First-principles data

Q: What does HSE06@PBE give for Bi4NO4Br (space group C2/m, No. 12)?
A: The calculated energy gap is 1.2 eV.